DFT results

Within r2SCAN, WN (space group Cm) is found to have an average interband contribution to Im(ε) in the 800–2500 nm range of 14.
Y2Ir2In (space group C2/c) was studied in r2SCAN, where its average interband contribution to Im(ε) in the 800–2500 nm range equals 29.